crystal  space group  method  density of states N(E) averaged over approximately E_F ± 0.2 eV [states/eV per atom]  mean carrier speed at the Fermi energy [10⁵ m/s]
RuAl2  P4/mmm, tetragonal  PBEsol  0.357  8.398